First-principles data

CaV3O(PO4)3 (P21) was studied in r²SCAN+U, where its electron effective mass mn* (density of states) equals 10 m_0, its conduction band effective density of states Nc at room temperature equals 8e+20 cm^-3, its splitting between the lowest CB and the next like-spin CB equals 0.00 eV, its energy separation to the opposite-spin conduction band minimum equals 1.27 eV, its hole eff. mass equals 6.3 m_0 and its hole density-of-states effective mass equals 5.9 m_0.